DFT results

According to r²SCAN+rVV10, the reaction RuO4 → RuO3* + O* at a full inhibitor layer of isopropanol (bound by iPrOH → C3H7O* + ½ H2; 3.4 per nm²) on bare Cu(111) surface (in-plane cell area 1.48 nm²) (remark: not checked against measurements; the inhibitors move aside, over an unknown barrier) has an energy of the transition state with respect to the separated reactants of -2.81 eV, a reaction barrier from the adsorbed state of 0.79 eV, a change in transition-state energy due to the inhibitor (inhibited − uninhibited, most favorable site on each) of 0.00 eV and a reaction energy before product desorption, relative to the separated reactants of -3.43 eV.

At the r²SCAN+rVV10 level, the reaction O-H* + HfCl4 → O-HfCl3* + HCl at a full inhibitor layer of pinacolborane (bound by HBpin + H* → BC6H12O2* + H2; 3.3 per nm²) on OH-terminated amorphous HfO$_{2}$ (6.7 OH nm⁻²) (in-plane cell area 1.19 nm²) (remark: not checked against measurements; from a constrained structure, not a true saddle; one patch of a glass that a learned potential made; the true top may be higher) shows an energy of the transition state with respect to the separated reactants of 1.39 eV, a reaction barrier from the adsorbed state of 1.82 eV and a change in transition-state energy due to the inhibitor (inhibited − uninhibited, most favorable site on each) of 3.03 eV.

At the rev-vdW-DF2//r²SCAN+rVV10 level, the reaction AlH3(NMe3) → AlH3* + NMe3* (AlH3(NMe3) = trihydrido(trimethylamine)aluminium) at a full inhibitor layer of butanethiol (bound by BuSH → C4H9S* + ½ H2; 5.6 per nm²) on bare (100) face of TiN (in-plane cell area 1.78 nm²) (remark: not checked against measurements; from a constrained structure, not a true saddle; the inhibitors move aside, over an unknown barrier; the reference layer relaxed to a lower form) shows an energy of the transition state with respect to the separated reactants of 4.58 eV, a reaction barrier from the adsorbed state of 4.85 eV and a change in transition-state energy due to the inhibitor (inhibited − uninhibited, most favorable site on each) of 5.88 eV.

At the optB88-vdW//r²SCAN+rVV10 level, the reaction [C2H6N]* + AlMe3 → Me* + [C2H6N]AlMe2 (AlMe3 = trimethylaluminium) at a full inhibitor layer of bis(dimethylamino)dimethylsilane (bound by SiMe2(NMe2)2 → SiC4H12N* + C2H6N*; 1.3 per nm²) on bare W(110) (1.48 nm² cell) (remark: not checked against measurements; from a constrained structure, not a true saddle; the top may be a constrained point on the way into the layer) shows an energy of the transition state with respect to the separated reactants of -0.11 eV.

At the rev-vdW-DF2//r²SCAN+rVV10 level, the reaction [C6H6N]* + MoCl5 → Cl* + [C6H6N]MoCl4* at a full inhibitor layer of aniline (bound by aniline → C6H6N* + ½ H2; 4.0 per nm²) on Ru(0001)-(2×2)-O (0.25 ML, hcp sites) (in-plane cell area 1.76 nm²) (remark: not checked against measurements; an unconfirmed saddle) shows an energy of the transition state with respect to the separated reactants of 1.07 eV.